First-principles data

6-cation-layer rutile (P42/mnm) TiO₂(110) slab in vacuum, 2×1 cell, bare, doped with 1 Zr for Ti per 38 Å² cell, dopants in the second cation layer / LDA on r2SCAN+rVV10 geometries (remark: not checked against measurements) / solution energy (taking up monoclinic ZrO2 and giving off rutile TiO2) 0.562 eV per Zr / change in the vacuum level difference across the slab relative to the undoped slab (surface closer to the dopants minus surface farther away) 0.22 eV